Simulation summary

Compound & Symmetry & Theory & Mean atomic volume [Å^3/atom] \\
\hline
InTlCl6 & R-3 & SevenNet-0 (machine-learned potential) & 29 \\